Relaxed structures from a DFT study of Si on C's site near the interface of SiO2 on the polar faces of 4H-SiC (model 3)

They can include metastable forms and reference structures, such as a clean host or a free molecule. Learned potentials proposed many of the starting structures, and made any amorphous part.

A periodic cell (C181H16O124Si239, charge +2), relaxed in HSE06:
560
Lattice="10.6704 11.089 0 -11.524 11.089 0 -0.2774 0.1456 26.3739" pbc="T T T"
C 4.135 4.507 0.619
C 3.275 7.499 0.605
C 3.684 15.575 0.625
C 2.852 18.56 0.588
C -0.965 3.02 0.738
C -5.59 9.636 0.687
C 5.507 9.662 0.686
C -3.497 11.874 0.683
C 7.611 11.888 0.666
C -6.494 12.617 0.707
C 4.598 12.618 0.716
C -1.396 14.102 0.743
C -4.38 14.86 0.684
C 6.699 14.853 0.694
C 0.04 0.057 0.75
C 1.959 2.187 0.751
C 1.16 5.226 0.756
C -1.8 5.97 0.794
C -4.789 6.705 0.776
C 6.317 6.721 0.771
C 0.333 8.175 0.802
C -2.585 8.98 0.815
C 8.513 8.98 0.827
C -8.683 10.411 0.833
C 2.401 10.418 0.83
C -0.396 11.148 0.751
C 1.527 13.275 0.762
C 0.724 16.31 0.757
C -2.227 17.058 0.81
C -0.093 19.262 0.798
Si -7.808 13.846 1.237
Si -1.323 1.27 1.277
Si 0.73 3.502 1.344
Si -2.252 4.245 1.324
Si 2.871 5.749 1.271
Si -3.071 7.205 1.348
Si -6.089 7.935 1.31
Si 5.016 7.954 1.304
Si -6.909 10.883 1.281
Si 4.179 10.891 1.286
Si -1.758 12.354 1.281
Si -4.786 13.12 1.312
Si 6.308 13.117 1.317
Si 3.282 13.838 1.255
Si 0.297 14.588 1.348
Si -2.672 15.334 1.334
Si -5.666 16.078 1.31
Si 5.412 16.069 1.316
Si 2.435 16.825 1.274
Si -0.105 6.459 1.373
Si 2.024 8.667 1.381
Si -0.871 9.449 1.409
Si -3.924 10.179 1.371
Si 7.179 10.192 1.363
Si -0.531 17.547 1.376
Si -3.491 18.297 1.361
Si 1.606 19.745 1.367
Si -1.293 20.538 1.411
Si -9.896 11.635 1.622
Si 1.19 11.637 1.623
C 0.749 3.502 3.239
C -2.243 4.239 3.22
C 2.886 5.735 3.186
C -3.082 7.217 3.235
C -6.091 7.94 3.206
C 5.01 7.947 3.204
C -3.933 10.161 3.244
C 7.168 10.168 3.239
C -6.929 10.888 3.199
C 4.163 10.89 3.202
C -1.798 12.366 3.206
C 9.304 12.368 3.202
C -4.798 13.113 3.204
C 6.3 13.111 3.205
C 3.292 13.849 3.177
C -7.802 13.854 3.17
C 0.318 14.589 3.239
C -2.669 15.327 3.227
C -5.662 16.073 3.203
C 5.428 16.069 3.204
C 2.456 16.82 3.185
C -3.507 18.307 3.243
C -0.098 6.461 3.26
C 2.037 8.67 3.269
C -0.923 9.428 3.288
C -0.524 17.551 3.259
C 1.614 19.756 3.259
C -1.345 20.518 3.289
C -9.909 11.634 3.414
C 1.183 11.633 3.416
Si 2.46 4.005 3.827
Si -3.524 5.476 3.836
Si 4.585 6.22 3.829
Si -4.377 8.432 3.847
Si 6.725 8.438 3.844
Si -5.225 11.387 3.844
Si 5.872 11.388 3.844
Si -3.086 13.599 3.838
Si 8.012 13.6 3.834
Si -6.087 14.346 3.816
Si 5.007 14.345 3.82
Si 2.029 15.092 3.831
Si -3.945 16.567 3.839
Si 4.153 17.304 3.834
Si 0.312 1.794 3.903
Si -0.534 4.737 3.859
Si 1.61 6.946 3.87
Si -1.374 7.699 3.877
Si -7.356 9.17 3.859
Si 3.741 9.173 3.858
Si 0.763 9.89 3.944
Si -2.221 10.654 3.872
Si 8.881 10.656 3.87
Si -8.178 12.137 3.881
Si 2.913 12.138 3.886
Si -0.12 12.884 3.906
Si -0.959 15.828 3.863
Si 1.184 18.035 3.87
Si -1.796 18.789 3.88
Si 0.343 20.976 3.942
C 2.463 4.004 5.743
C -3.52 5.476 5.734
C 4.587 6.219 5.737
C -4.378 8.428 5.742
C 6.724 8.432 5.74
C -5.225 11.383 5.741
C 5.872 11.384 5.739
C -3.09 13.601 5.739
C 8.011 13.603 5.735
C -6.082 14.345 5.721
C 5.014 14.346 5.718
C 2.033 15.091 5.733
C -3.945 16.566 5.736
C 4.158 17.306 5.73
C 0.322 1.789 5.787
C -0.525 4.74 5.758
C 1.612 6.952 5.774
C -1.379 7.697 5.771
C -7.359 9.175 5.756
C 3.739 9.176 5.757
C 0.757 9.904 5.819
C -2.231 10.648 5.766
C 8.87 10.652 5.764
C -8.195 12.134 5.771
C 2.899 12.135 5.773
C -0.109 12.878 5.787
C -0.953 15.831 5.756
C 1.184 18.043 5.764
C -1.804 18.787 5.771
C 0.335 20.992 5.818
Si -4.801 13.108 6.345
Si 6.295 13.114 6.341
Si -5.651 16.072 6.335
Si 5.437 16.073 6.342
Si 0.755 3.511 6.375
Si -2.235 4.243 6.352
Si 2.888 5.723 6.368
Si -0.102 6.467 6.378
Si -3.093 7.201 6.362
Si -6.086 7.937 6.365
Si 5.02 7.944 6.354
Si 2.038 8.678 6.396
Si -0.958 9.417 6.407
Si -3.943 10.148 6.366
Si 7.158 10.153 6.361
Si -6.926 10.892 6.38
Si 4.17 10.899 6.376
Si -9.912 11.642 6.4
Si 1.182 11.646 6.399
Si -1.813 12.373 6.379
Si 9.287 12.377 6.379
Si -7.781 13.856 6.358
Si 3.313 13.865 6.362
Si 0.33 14.605 6.38
Si -2.658 15.332 6.352
Si 2.459 16.811 6.369
Si -0.522 17.556 6.384
Si -3.513 18.292 6.36
Si 1.614 19.759 6.406
Si -1.38 20.507 6.406
C -2.222 4.248 8.239
C -3.086 7.204 8.248
C -4.807 13.104 8.233
C 6.294 13.111 8.225
C -7.793 13.848 8.249
C 3.306 13.863 8.243
C -2.65 15.337 8.236
C -5.65 16.073 8.229
C 5.436 16.074 8.229
C -3.51 18.292 8.246
C 0.761 3.505 8.276
C 2.885 5.726 8.313
C -0.098 6.481 8.279
C -6.091 7.935 8.253
C 5.022 7.941 8.25
C 2.028 8.687 8.293
C -0.954 9.421 8.302
C -3.943 10.139 8.256
C 7.16 10.143 8.25
C -6.937 10.89 8.267
C 4.161 10.894 8.261
C -9.919 11.644 8.301
C 1.176 11.646 8.297
C -1.81 12.368 8.256
C 9.293 12.373 8.259
C 0.334 14.604 8.269
C 2.454 16.813 8.259
C -0.518 17.565 8.275
C 1.606 19.765 8.297
C -1.379 20.51 8.299
Si -3.941 3.756 8.826
Si 7.581 11.876 8.845
Si -4.356 14.832 8.825
Si -7.335 15.542 8.839
Si 2.039 2.274 8.926
Si -0.954 3.003 8.879
Si 1.136 5.225 8.873
Si -1.811 5.98 8.876
Si -4.796 6.712 8.854
Si 6.318 6.714 8.856
Si 3.322 7.491 8.867
Si 0.322 8.204 8.941
Si -2.659 8.917 8.915
Si -5.655 9.654 8.88
Si 5.451 9.672 8.872
Si -8.641 10.399 8.916
Si 2.455 10.415 8.912
Si -0.537 11.15 8.925
Si 10.562 11.145 8.926
Si -3.515 11.867 8.857
Si -6.519 12.614 8.875
Si 4.576 12.631 8.859
Si 1.614 13.378 8.908
Si -1.374 14.09 8.866
Si 3.725 15.579 8.875
Si 0.753 16.329 8.904
Si -2.222 17.069 8.875
Si 2.878 18.526 8.911
Si -0.099 19.284 8.939
Si -3.079 20.005 8.911
C -3.928 3.76 10.691
C -4.788 6.715 10.727
C -3.524 11.856 10.73
C 7.573 11.866 10.711
C 4.564 12.627 10.741
C -1.374 14.079 10.744
C -4.36 14.835 10.687
C -5.205 17.802 10.74
C -0.12 0.063 10.837
C -0.934 3.001 10.767
C 1.154 5.237 10.834
C -1.782 5.987 10.762
C 3.309 7.476 10.825
C -2.649 8.907 10.83
C -5.661 9.649 10.767
C 5.444 9.657 10.757
C -8.649 10.403 10.814
C 2.449 10.407 10.812
C -0.544 11.157 10.837
C -6.54 12.623 10.767
C -9.48 13.37 10.848
C 1.618 13.384 10.814
C -7.357 15.547 10.774
C 3.717 15.579 10.766
C 0.746 16.333 10.802
C -2.21 17.074 10.764
C 2.867 18.518 10.817
C -3.074 19.992 10.825
Si 2.888 5.723 10.918
C 0.328 8.217 10.868
C -0.097 19.298 10.858
Si -2.214 4.252 11.314
Si -5.227 4.987 11.286
Si -4.804 13.103 11.276
Si 6.292 13.117 11.259
Si -2.637 15.332 11.294
Si -5.621 16.072 11.289
Si -3.095 7.162 11.416
Si -6.084 7.914 11.376
Si 5.058 7.934 11.382
Si -3.952 10.139 11.382
Si 7.161 10.152 11.362
Si -6.934 10.882 11.395
Si 4.169 10.9 11.375
Si 1.173 11.665 11.425
Si -1.86 12.385 11.419
Si 9.232 12.382 11.406
Si 0.312 14.61 11.399
Si -3.496 18.25 11.438
Si 0.751 3.489 11.459
Si -0.116 6.506 11.471
Si -9.051 8.686 11.478
Si 2.017 8.719 11.507
Si -0.965 9.452 11.514
Si -9.929 11.631 11.45
Si -7.78 13.837 11.509
Si 3.333 13.874 11.453
Si 2.444 16.79 11.46
Si -0.513 17.567 11.456
Si -1.382 20.523 11.504
C -2.177 4.267 13.143
C -5.244 4.989 13.098
C -4.809 13.076 13.084
C 6.283 13.1 13.066
C -2.599 15.332 13.112
C -5.629 16.043 13.095
C -6.086 7.872 13.248
C 7.153 10.147 13.229
C -3.12 7.112 13.328
C 5.076 7.939 13.252
C -3.969 10.112 13.257
C -6.913 10.858 13.283
C 4.187 10.894 13.257
C -9.941 11.655 13.344
C 1.173 11.724 13.302
C -1.913 12.396 13.348
C 9.155 12.394 13.31
C 0.284 14.623 13.278
C 0.715 3.491 13.363
C -0.144 6.517 13.377
C -9.021 8.706 13.403
C 3.37 13.883 13.428
C 2.437 16.764 13.414
C -0.492 17.58 13.377
C -3.508 18.201 13.381
C 2.041 8.79 13.452
C -0.963 9.479 13.481
C -7.73 13.809 13.506
C -1.387 20.546 13.462
Si 5.897 11.443 13.743
Si -2.827 2.663 13.839
Si -4.389 8.356 13.827
Si 6.78 8.429 13.84
Si -5.209 11.415 13.775
Si -0.192 12.915 13.834
Si -3.232 13.733 13.837
Si 4.2 17.221 13.849
Si 0.182 1.744 13.86
Si -0.578 4.762 13.921
Si -3.576 5.269 13.862
Si 2.935 12.136 13.9
Si -5.86 14.366 13.902
Si 5.215 14.398 13.863
Si -1.003 15.854 13.878
Si -3.942 16.327 13.878
Si 4.964 6.232 13.958
Si -1.483 7.71 13.999
Si -7.254 9.136 13.955
Si 3.845 9.189 13.953
Si -10.307 9.942 14.047
Si -2.342 10.678 14
Si 8.774 10.679 13.982
Si -8.179 12.034 13.959
Si 1.964 15.013 14.021
Si 1.227 18.076 14.024
Si -1.807 18.772 14.013
Si 0.771 10.086 14.07
Si 1.329 7.264 14.237
Si 2.327 3.588 14.333
Si 2.901 5.739 14.695
C -3.946 3.733 15.082
C -4.329 14.8 15.089
O -4.404 8.247 15.449
O -5.092 11.653 15.389
O 6.009 11.66 15.357
O -0.32 12.974 15.446
O -0.107 1.709 15.461
O 5.537 6.043 15.531
H -1.535 7.653 15.473
O 6.699 8.43 15.468
O 3.016 11.955 15.521
O -1.339 15.917 15.502
O 4.424 17.002 15.456
H -1.821 18.752 15.495
O -0.776 4.811 15.56
O -6.882 9.116 15.582
O 4.18 9.143 15.589
O -2.663 10.696 15.63
O 8.442 10.711 15.613
O -8.195 11.836 15.584
O -10.102 10.08 15.695
O 0.991 10.347 15.702
O 1.628 14.746 15.651
O 1.372 18.273 15.655
O 1.973 3.148 15.886
O 1.062 7.608 15.87
H -4.297 14.792 16.174
H 6.722 14.811 16.166
O 3.176 6.224 16.449
Si 7.107 11.163 16.433
Si -5.559 8.722 16.48
Si 5.529 8.871 16.493
Si -4.012 11.099 16.461
Si 0.601 13.765 16.508
Si 0.787 2.312 16.648
Si -9.184 11.072 16.62
Si 1.988 11.308 16.585
Si 4.821 6.201 16.953
Si -0.457 4.77 17.141
Si 1.715 6.848 17.131
Si -1.021 15.977 17.088
Si 4.278 17.104 17.054
Si 1.442 17.834 17.213
O -4.819 9.933 17.263
O 6.263 10.056 17.299
O 1.317 12.586 17.334
O -10.103 12.161 17.421
O 7.477 12.358 17.426
O 0.945 5.507 17.457
O -5.888 7.501 17.482
O 5.154 7.658 17.527
O -3.64 12.263 17.494
O -0.415 14.534 17.496
O 2.745 16.935 17.471
O 0.142 16.981 17.457
O -0.152 3.242 17.575
O -8.342 10.449 17.83
O 2.746 10.536 17.776
O 5.081 15.917 17.777
O -6.515 16.059 17.92
O -1.556 5.542 18.028
O -2.205 16.567 18.024
O 1.407 18.913 18.414
O 1.996 7.623 18.496
O -4.721 14.299 18.756
Si -4.039 12.833 18.932
Si 7.197 12.77 18.945
O 6.658 14.291 19.024
Si -5.978 15.206 19.208
Si 5.331 15.199 19.203
O -0.457 7.617 19.382
Si -8.534 10.501 19.443
Si 2.665 10.519 19.395
O -0.999 18.695 19.444
Si -1.402 6.287 19.476
Si -1.891 17.329 19.453
Si 1.03 8.15 19.748
O 6.11 11.796 19.661
O -5.075 11.853 19.707
O 8.6 12.629 19.736
O -7.175 14.265 19.713
O 4.086 14.271 19.66
Si 0.5 19.266 19.725
O -9.952 9.79 19.836
O 1.266 9.751 19.774
O -2.679 12.921 19.805
O -2.872 6.731 19.936
O 3.909 9.591 19.875
O -7.276 9.623 19.964
O 2.7 12.005 20.042
O -3.343 17.736 20.008
O -8.522 12.008 20.06
O -5.06 5.264 20.291
O -5.539 16.281 20.312
O -5.176 7.917 20.448
O -1.114 16.222 20.357
O -0.682 5.219 20.457
O 5.909 7.83 20.537
Si -4.28 6.607 20.727
Si -7.77 13.229 20.819
Si 3.453 13.258 20.768
Si -4.733 17.594 20.802
Si -6.293 8.931 21.039
Si 4.828 8.927 21.036
O 1.417 7.585 21.206
O 0.986 18.678 21.161
Si -5.298 11.712 21.32
Si 5.887 11.697 21.276
Si 8.691 12.687 21.343
Si -2.564 12.877 21.415
O -5.494 10.164 21.743
O 5.637 10.16 21.716
O -6.591 12.586 21.717
O 4.629 12.617 21.677
O -1.497 3.056 21.764
O -8.691 14.098 21.814
O 2.501 14.098 21.756
Si -1.161 15.604 21.848
Si -0.73 4.452 21.881
O 7.215 12.334 21.94
O -2.163 14.343 21.921
O -7.218 8.069 22.033
O 3.846 8.154 22.049
O 9.693 11.595 21.963
O -1.489 11.812 21.98
O -4.003 12.397 22.001
O 2.875 5.688 22.131
O 2.396 16.742 22.086
O -3.95 6.461 22.302
Si 2.536 7.263 22.337
Si 2.095 18.322 22.288
O 0.275 15.206 22.429
O -4.399 17.362 22.367
O 0.713 4.252 22.54
Si 1.875 15.308 22.623
Si 2.315 4.266 22.681
O -1.816 16.735 22.784
O -1.582 5.348 22.883
O -2.356 9.698 23.276
O -2.689 20.602 23.286
Si -2.903 6.025 23.439
Si 9.519 10.973 23.437
Si -1.624 11.134 23.438
Si -3.246 17.021 23.44
O 1.644 18.641 23.848
O 2.047 7.608 23.872
O -11.214 11.046 24.118
O -0.148 11.115 24.099
O 2.756 4.198 24.248
O -2.345 7.314 24.22
O 2.256 15.253 24.211
Si -2.994 8.753 24.423
O 8.565 11.811 24.423
O -3.63 15.841 24.45
O -2.997 18.287 24.386
O 6.447 8.728 24.507
O -2.522 11.986 24.47
Si -3.469 19.798 24.45
O -3.574 5.108 24.556
O -4.592 8.574 24.564
O -6.185 15.343 24.61
O -7.09 9.046 24.689
O 3.952 9.155 24.709
O -5.108 11.04 24.672
O 5.894 11.209 24.702
O -4.537 13.462 24.708
O 6.9 13.607 24.667
O 4.787 15.042 24.665
O 4.09 6.449 24.788
O 3.68 17.425 24.775
Si 3.953 4.866 25.133
Si -7.89 7.675 25.05
Si 3.179 7.767 25.077
Si 3.472 15.847 25.126
Si -5.68 9.623 25.211
Si 5.371 9.746 25.201
Si -3.958 12.066 25.207
Si 7.176 12.114 25.181
Si -4.743 14.955 25.201
Si 6.3 14.976 25.221
Si -10.696 11.49 25.57
Si 0.383 11.505 25.566
O 1.366 1.973 25.727
O 0.939 13.066 25.737
O -2.521 9.419 25.81
O 8.568 9.379 25.817
O -9.347 10.561 25.8
O 1.721 10.557 25.798
H -1.206 3.189 26.015
H 0.828 5.363 26.032
H 6.061 6.871 26.05
H -6.762 12.747 25.983
H 4.321 12.752 25.992
H -1.64 14.276 26.019
H 0.393 16.448 26.033
H -2.043 6.138 26.078
H -5.046 6.844 26.056
H 0.056 8.332 26.079
H -2.476 17.22 26.095
H -0.375 19.417 26.075
